DFT results

A surface Hf atom (bonded to 6 O, and to O of the adsorbate; 3.8 Å below the adsorbate-free surface's top heavy atom) beside reacted MoO2Cl2 (split into ClMoO2 (on Hf and O) and Cl (on Hf)) on amorphous HfO2 with a surface fluorine density of 6.7 nm⁻² (0.84 nm⁻² coverage) was studied in PBEsol ΔSCF on r2SCAN+rVV10 geometries (remark: its lab check passed, but had no case like this; one small patch, and a learned potential made the glass; the surface is metastable, as it has a lower form; its calibration, in a metal, may not carry over; other products may be lower; less sure for a transition metal in a compound), where its core-level Hf 4f7/2 binding energy (from the vacuum level of the adsorbate-free surface, calibrated to one measured line) equals 21.76 eV.